Simulation summary

Q: What does r2SCAN+rVV10//rev-vdW-DF2 give for atomic O adsorbed on Ru(0001) precovered with 1.3 PhEt per nm² (1.59 nm² cell, PhEt: ethylbenzene) (remark: the same calculation in rev-vdW-DF2 missed its lab check on clean surfaces; the clean surface's cell may differ in width)?
A: The adsorption energy difference from the bare surface (positive if weaker) is -0.02 eV.

Q: What does rev-vdW-DF2 give for Ir(acac)(CO)2 adsorbed on Ir(111) precovered with 11.2 Al per nm² (1.61 nm² cell, acac: acetylacetonate) (remark: this method missed its lab check on clean surfaces; the surface itself rearranges; a bond is so stretched that an adsorbate may be little more than its pieces; the layer rearranges into a higher form than its reference, and a lower one may exist; it may split as it lands; the search may have missed a lower arrangement of the layer; it binds differently on the clean surface)?
A: The adsorption energy difference from the bare surface (positive if weaker) is -0.90 eV.

Task: estimate the r2SCAN+rVV10//rev-vdW-DF2 result for O₂ adsorbed on Rh(111) already carrying 4.0 Cl adatoms per square nanometre (1.01 nm² cell) (remark: the same calculation in rev-vdW-DF2 missed its lab check on clean surfaces; an adsorbed state may be short-lived; the slab's lower magnetic state isn't used).
Answer: adsorption energy difference from the bare surface (positive if weaker) 0.22 eV

Q: What does optB88-vdW//rev-vdW-DF2 give for atomic H adsorbed on Mo(110) precovered with 2.3 PhEt per nm² (1.75 nm² cell, PhEt: ethylbenzene) (remark: the same calculation in rev-vdW-DF2 missed its lab check on clean surfaces; the clean surface's cell may differ in width)?
A: The adsorption energy difference from the bare surface (positive if weaker) is 0.03 eV.

Q: What does r2SCAN+rVV10//rev-vdW-DF2 give for OH adsorbed on (100)-oriented CoSi with Co/Si termination after predeposition of 15.4 Si atoms/nm² (1.17 nm² cell) (remark: the same calculation in rev-vdW-DF2 missed its lab check on clean surfaces; the surface itself rearranges; the energy of spin polarization is rev-vdW-DF2's; the slab's lower magnetic state isn't used)?
A: The adsorption energy difference from the bare surface (positive if weaker) is -0.29 eV.

Task: estimate the RPBE//rev-vdW-DF2 result for adsorbed SiH₃ on the Ni/Si-terminated (111) surface of NiSi at a cyclopentadienyl precoverage of 1.9 nm⁻² (1.54 nm² cell) (remark: the same calculation in rev-vdW-DF2 missed its lab check on clean surfaces; the clean surface's cell may differ in width).
Answer: adsorption energy difference from the bare surface (positive if weaker) -0.02 eV

Q: What does rev-vdW-DF2 give for Cu(acac)2 adsorbed on Al-terminated θ-CuAl2(001) precovered with 5.5 C2H5 per nm² (1.83 nm² cell, acac: acetylacetonate) (remark: this method missed its lab check on clean surfaces; the surface itself rearranges; it may split as it lands; a bond is so stretched that an adsorbate may be little more than its pieces; it binds differently on the clean surface)?
A: The adsorption energy difference from the bare surface (positive if weaker) is 3.60 eV.

Task: estimate the r2SCAN+rVV10//rev-vdW-DF2 result for adsorbed Ni(CO)₄ on NiAl(110) (mixed Al/Ni termination, CH₃ precoverage 5.3 nm⁻²) (0.94 nm² cell) (remark: the same calculation in rev-vdW-DF2 missed its lab check on clean surfaces; the layer rearranges into a lower form than its reference; it binds differently on the clean surface).
Answer: adsorption energy difference from the bare surface (positive if weaker) 0.28 eV

Task: estimate the RPBE//rev-vdW-DF2 result for MoCl₅ on Si-terminated tetragonal MoSi₂(112) with 16.9 preadsorbed Si atoms/nm² (1.24 nm² cell) (remark: the same calculation in rev-vdW-DF2 missed its lab check on clean surfaces; the surface itself rearranges; the layer rearranges into a lower form than its reference; an adsorbed state may be short-lived; the layer has a lower arrangement that the search missed).
Answer: adsorption energy difference from the bare surface (positive if weaker) 0.09 eV

Task: estimate the RPBE//rev-vdW-DF2 result for Si2H6 adsorbed on Si-terminated C54-TiSi2(111) precovered with 8.8 Br per nm² (1.36 nm² cell) (remark: the same calculation in rev-vdW-DF2 missed its lab check on clean surfaces; the surface itself rearranges; an adsorbed state may be short-lived; the layer has a lower arrangement that the search missed; may include a further rebuilding of the surface; the layer is metastable; it binds differently on the clean surface).
Answer: adsorption energy difference from the bare surface (positive if weaker) -0.05 eV